polar orthorhombic HfO2 (space group Pca21, No. 29), In_Hf, charge 0, spin 1/2, about C1 symmetry, nucleus: Hf with 7 O at 2.09 to 2.24 Å, 3.54 Å from the atom with the most spin
functional: DFT-HSE06
remark: a lower, rearranged state exists; the electron may be partly the host's own; the isotropic part lacks core polarization
¹⁷⁷Hf principal hyperfine coupling constant (smallest in magnitude): -11.4 MHz
principal component of A(¹⁷⁷Hf) with the second-largest magnitude: -11.8 MHz
largest-magnitude principal value of the ¹⁷⁷Hf hyperfine tensor: -12.7 MHz